DFT results

Formula  System  Theory  Remark  Free-surface segregation energy from its most stable form, which pushes one Co off its site into an interstice, in bulk CoSi2 (negative if bound) (solute left where the cleavage finds it) [eV]
interstitial C at the Σ3 (112)[1-10] symmetric tilt grain boundary in fluorite CoSi2  one solute per 1.04 nm² of boundary area  r2SCAN  not checked against measurements; it's nearly two separate defects in one place; the fracture surfaces are metastable  -0.79